Calculated properties

amorphous In-Ga-Zn oxide (In:Ga:Zn = 1:4:1), O atom (neighbours Ga at 1.79 Å (which has 4 O), Ga at 1.84 Å (4 O), Ga at 1.93 Å (5 O); 2.23 Å from the defect) at an O vacancy (charge +2; the missing O was bonded to 3 Ga; nearest metals Ga at 2.4 Å, Ga at 2.7 Å, Ga at 2.9 Å, Ga at 3.3 Å and Ga at 3.5 Å)
functional: r²SCAN
remark: such values missed their lab check; a learned potential made the glass
¹⁷O NMR quadrupolar coupling parameter C_Q: 5.55 MHz
EFG asymmetry parameter η: 0.37

amorphous Ga-Zn oxide (Ga:Zn = 1:1), Zn atom (with a share of the trapped electrons; neighbours O at 1.93, 2.10 and 2.25 Å; nearest metal Ga at 2.35 Å; 5.42 Å from the defect) at interstitial H (charge -1; as a hydroxyl; nearest metals Zn at 2.5 Å, Ga at 2.6 Å, Ga at 2.6 Å, Zn at 2.7 Å and Zn at 2.9 Å)
functional: HSE06 on r2SCAN geometries
remark: such values missed their lab check; a learned potential made the glass; metals trap two of the electrons
⁶⁷Zn NQCC (C_Q): 29.4 MHz
EFG asymmetry parameter η: 0.77

bare tetragonal SrTiO3(001), SrO-ended, ordered monolayer of the alcohol C10H5F17O (R-OH → RO* + H*, R = 1H,1H,2H,2H-perfluorodecyl, H* on a surface anion)
functional: r2SCAN+rVV10 on rev-vdW-DF2 geometries
remark: this kind of calculation missed its lab check
optimal packing density among 1.65, 2.2 and 3.3 (lowest energy per molecule): 1.65 molecules/nm²

gaseous MnI(CO)5, name: pentacarbonyliodomanganese
functional: G0W0@ωB97X-D3(BJ)//ωB97X-D3(BJ)
remark: not checked against measurements
ionisation energy of occupied level 7, counted from the highest, degenerate levels grouped: 15.4 eV
ionisation energy of occupied level 8, counted from the highest, degenerate levels grouped: 16.4 eV
ionisation energy of occupied level 9, counted from the highest, degenerate levels grouped: 16.9 eV
ionisation energy of occupied level 10, counted from the highest, degenerate levels grouped: 17.1 eV
ionisation energy of occupied level 11, counted from the highest, degenerate levels grouped: 17.6 eV
ionisation energy of occupied level 12, counted from the highest, degenerate levels grouped: 19.5 eV

HfCp2(NH) adsorbed on Hf/N-terminated HfN(100)
functional: rev-vdW-DF2
remark: this method missed its lab check; an adsorbate's ring lies on the surface, and has nearly left its metal
formation energy ΔE_f with respect to solid hafnium and gaseous CH4, NH3 and H2: 7.26 eV

Ge(111) with top-site H termination (one H per top Ge atom) and 2.4 Cl per nm² substituted for H, reaction H(surface) + 1/2 Cl2(g) → Cl(surface) + 1/2 H2(g), 1.25 nm² supercell
functional: HSE06//r2SCAN+rVV10
remark: r2SCAN+rVV10 missed its lab check on metals
coverage-averaged reaction energy, 0 → this coverage: -1.51 eV

a single Pd adatom at an A step (with a square microfacet) of Ti(0001)
functional: transition-state theory on r2SCAN+rVV10 with PBEsol's prefactor
remark: this method missed its lab check on barriers; only a scale, as the barrier is under 3 kT
intralayer hop rate per path on the terrace, 400 °C: 1.5e+11 s⁻¹

the aqueous cleavage of the Si-O bond of Si(OSiH3)2(OH)-OH (a cluster model of SiO2) by two HF, 3 further explicit waters, etchant at 1 mol/L, its parts already together, associative path
functional: ωB97M-V/C-PCM//B3LYP-D4
remark: this method missed its lab check
activation free energy at 25 °C (largest rise from the reactants or any earlier minimum): 69.9 kJ mol⁻¹
log10 of the Eyring rate constant per bond (s⁻¹) at 25 °C and 1 M preassociated etchant: 0.5

Ru diffusion along the Rh(111)/β-Si3N4(0001) coincidence interface, domain-matched at 25:3 surface unit cells, 30° twist, Si3N4 carrying strains of 2% and 2%
functional: RPBE
remark: the same calculation in r2SCAN missed its lab check; an idealized interface
[-101] diffusion activation energy, migration plus any defect formation: 2.89 eV
[1-21] diffusion activation energy, migration plus any defect formation: 2.89 eV

Ca-substituted polar orthorhombic ZrO2 with Ca on 6.25% of cation sites and 3.12% of the O sites vacant to compensate it, (001) layer under equibiaxial strain of +2%, one Zr30Ca2O62 special quasi-random cell, domain-wall-free switching through Pbcm with oxygen displaced across the cation layers
functional: r²SCAN
remark: not checked against measurements; the polar phase is strongly distorted
energy barrier to polarisation reversal, ΔE_b: 162.4 meV per formula unit
energy of the polarization-reversed state with respect to the starting state, for a fixed dopant arrangement: 2.9 meV per formula unit
½ΔP on switching, c-axis component: 76.0 μC cm⁻²

BN (F-43m), C on B's site next to O on N's site, charge +1, spin 1/2, about C3v symmetry, nucleus: B with 4 N at 1.54 to 1.58 Å, 2.33 Å from the atom with the most spin, mean of 3 alike
functional: HSE
remark: in a test radical the isotropic part was over 25% off the all-electron value
smallest-magnitude principal value of the ¹¹B hyperfine tensor: 21.9 MHz
intermediate-magnitude principal value of A(¹¹B): 23.3 MHz
principal ¹¹B hyperfine coupling constant with the largest absolute value: 30.0 MHz
core-polarization correction to the ¹¹B Fermi-contact hyperfine coupling: -1.53 MHz

the product complex of the gas-phase protolysis HfF4 + HBr → HfBrF3 + HF, singlet
functional: r2SCAN-D4//ωB97X-D3(BJ)
remark: not checked against measurements
H − H(separated reactants) at 298 K: -15.2 kJ mol⁻¹